wurtzite GaN (P63mc), complex of iron substituting for gallium and aluminum substituting for gallium, charge 0, spin 5/2, about C1 symmetry, nucleus: Ga with 4 N at 1.94 to 1.96 Å, 3.17 Å from the atom with the most spin; PBEsol on HSE06 geometries; ⁶⁹Ga nuclear quadrupole coupling eQV_zz/h 4.39 MHz; Voronoi atomic spin population ρ 0.013 electrons
beta-Ga2O3, complex of zinc substituting for gallium and chlorine substituting for oxygen, charge +1, spin 1/2, on the Ga site with 4 O at a mean 1.84 Å and the O site with 3 Ga at a mean 1.91 Å, about C1 symmetry, nucleus: Ga with 4 O at 1.81 to 1.89 Å, 3.26 Å from the atom with the most spin; PBEsol on HSE06 geometries (remark: the sign means little, as η is near 1); ⁶⁹Ga nuclear quadrupole coupling eQV_zz/h -24.4 MHz
rocksalt MgO, complex of a vacant magnesium site and gallium substituting for magnesium, charge +2, spin 3/2, about C2v symmetry, nucleus: Ga with 6 O at 1.97 to 2.10 Å, part of the defect, 3.58 Å from the atom with the most spin; r2SCAN on HSE06 geometries; ⁶⁹Ga nuclear quadrupole coupling eQV_zz/h -6.01 MHz; Voronoi atomic spin population ρ -0.001 electrons